Simulation summary

Q: What does r2SCAN meta-GGA give for MnYLaKO5 (Imm2)?
A: The density is 5.142 g/cm³, the mean distance to the nearest neighbour is 2.210 Å, the lattice constant a is 3.840 Å, the lattice constant b is 6.007 Å, the lattice constant c is 11.25 Å and the mean distance from Y to its 7 nearest neighbours is 2.368 Å.

Task: estimate the HSE06 hybrid DFT result for Sn3InPt2Sr2 (Cm).
Answer: calculated band gap 0.00 eV

Task: estimate the DFT-LDA result for a neutral vacant Se site (6-fold site) in Al2Ca2Se5 (P-3m1) (calculated in a cell of 36 atoms).
Answer: net spin moment of the cell 0.007 μB and largest spin moment on one atom 0.000 μB

Q: What does r2SCAN meta-GGA give for MnUBa2S4O2 (I4/mmm) (remark: doubtful)?
A: The highest zone-centre vibration of the computed cell is 738.4 cm⁻¹.

Q: What does r2SCAN meta-GGA give for Rh2Pt4In3Sn5 (Pm)?
A: The formation energy is -0.50 eV per atom.

Q: What does CHGNet 0.3.0 (machine-learned potential) give for the (010) surface plane of VTiW2O8 (Imm2) (10.1 Å thick film)?
A: The surface energy is 0.54 J/m².

Task: estimate the DFT (PBEsol) result for a neutral vacant Mn site in Rh2MnZr (P4/mmm) (32-atom supercell, elemental reference states) (remark: not the ground state).
Answer: formation energy 1.60 eV

Q: What does HISS give for the (001) surface plane of La2Se3 (P21/m) (8.4 Å thick film)?
A: The ionization potential is 4.62 eV.

Q: What does B3LYP give for a Ge atom occupying a S lattice site (site 3 of 6) in HP2-SiS2 (1-in-24 replacement)?
A: The calculated widest gap near the Fermi level is 3.203 eV and the calculated gap between filled and empty levels is 3.203 eV.

Task: estimate the DFT (PBEsol) result for the (10-11) surface of Co4Cu (R-3m) (4.2 Å film).
Answer: work function 4.63 eV

Q: What does DFT (PBEsol) give for an In atom occupying a Ge lattice site in Ga2Ge2O7 (P21/c) (1-in-8 replacement)?
A: The net spin moment of the cell is 1 μB and the largest spin moment on one atom is 0.451 μB.

Experiment gives Fe3O4 (Fd-3m) an ordered moment of 3.7 μB (powder, for Fe, 298 K, B (octahedral) site, room temperature uncertain).
Task: estimate the BLYP result for Fe3O4 (I41/amd).
Answer: density of states within about 0.4 eV of the Fermi level 1.004 states/eV per atom, spin polarisation near the Fermi level -26.13 % and largest spin moment on one atom 3.889 μB

Q: What does r2SCAN meta-GGA give for Co substituting for Cu in ScCuHfSe4 (Imma) (1 in 4) (remark: doubtful: the moment doesn't fit the electron count, so bands are partly filled on this k-mesh)?
A: The net spin moment of the cell is 2.372 μB and the largest spin moment on one atom is 2.117 μB.

Task: estimate the r²SCAN+D3(BJ)-ATM result for an Al atom occupying a Zn lattice site (site 1 of 2) in Zn3Hg3Cd2S8 (P-4) (1-in-6 replacement).
Answer: substitution energy -0.13 eV

In experiments on CuSO4 (CuSO4 type, Pnma), the ordered moment is 0.8 μB (for Cu, neutron diffraction).
Q: What does HLE17 give for CuSO4 (P21/m) (remark: not the ground state)?
A: The largest spin moment on one atom is 0.555 μB.

Q: What does r2SCAN meta-GGA give for a vanadium atom occupying a Ta lattice site (site 2 of 2) in WNbTa2Si8 (P2/m) (1-in-8 replacement)?
A: The substitution energy is 0.18 eV.

Q: What does N12 give for Zr2WVC4 (R3m)?
A: The density of states within about 0.2 eV of the Fermi level is 0.411 states/eV per atom.

Task: estimate the r2SCAN meta-GGA result for a neutral Mg-on-Cd antisite (next to 3 S and 1 Se) in MgCd4S3Se2 (P1) (30-atom cell).
Answer: calculated widest gap near the Fermi level 1.345 eV and calculated gap between filled and empty levels 1.345 eV

Q: What does DFT (PBEsol) give for the (010) surface of ZrVS4 (Pc) (12.0 Å film)?
A: The net magnetic moment is 0.17 μB per atom.

Task: estimate the MGGAC result for Al2YLa (I4/mmm).
Answer: density of states within about 0.4 eV of the Fermi level 0.319 states/eV per atom

Task: estimate the DFT (PBEsol) result for NiZrGe (Pnma).
Answer: density of states within about 0.4 eV of the Fermi level 0.479 states/eV per atom

Q: What does r²SCAN-L give for BaIr2 (P4332)?
A: The calculated band gap is 0.00 eV.

Q: What does HSE06 hybrid DFT give for an Ag atom occupying a Pd lattice site (site 3 of 3) in Zn6Pd5 (C2/m) (1-in-15 replacement)?
A: The substitution energy is 1.43 eV.

Q: What does HSE06 hybrid DFT give for Ni2Cu4Sc5Mg (Cm)?
A: The volume is 16.6 Å³ per atom.